Computed values

[r2SCAN with semicore states] amorphous InGaZnO4 with a low mass density of 5.24 g cm⁻³, In atom (bonded to 5 O at 2.01 to 2.48 Å), defect-free, quenched sample 6 (remark: such values missed their lab check, which had only other elements; a learned potential made the glass): ¹¹⁵In quadrupolar coupling constant C_Q = 436 MHz